Calculated properties

lead tin telluride (PbSn4Te5) in I4/mmm by rSCAN => formation energy -0.3 eV/atom